LaMnSbN [P4/nmm, No. 129]
functional: r²SCAN+rVV10
atomic volume: 22 Å³/atom

KAu$_4$Sn$_2$ [I4/mcm, No. 140]
functional: PBE
calculated band gap E$_g$: 0.0 eV